[DFT (r2SCAN)] tantalum manganese carbide Ta4MnC3 (P6_3/mmc), (0001) surface plane: surface energy = 1.77 J/m2
[r²SCAN+U] FePO4 (I4_1/amd), (310) surface plane: surface energy = 0.73 J/m2